Formula & Symmetry & System & Functional & Remark & Result \\
\hline
Ti$_{4}$Ta$_{4}$CrMo & P$\bar{1}$ & - & DFT (r2SCAN) & - & volume 16.7 Å³/atom \\
TlGaSSe & C2/m & +1.5% uniaxial strain along [100] & r²SCAN+rVV10 & without LO-TO splitting & top optical phonon 305 cm-1 \\